Calculated properties

NiRh2 (I4/mmm), on the lattice of IrRh2 / r²SCAN / average DOS within approximately ±0.2 eV of the Fermi level: 1.112 states/eV per atom / average vF: 3.936 10⁵ m/s / spin polarization near the Fermi level: -28.80 % / maximum local spin moment: 1.061 μ_B / orientationally averaged unscreened plasma frequency: 6.829 eV / in-plane Drude plasma frequency: 7.210 eV
tetragonal NbVW (I4mm) / PBEsol / average DOS within approximately ±0.2 eV of the Fermi level: 1.040 states/eV per atom / average vF: 4.543 10⁵ m/s / G_Hill: 40.58 GPa / Hill-averaged Young's modulus: 114.8 GPa / elastic tensor component C11: 328.9 GPa / elastic tensor component C12: 181.7 GPa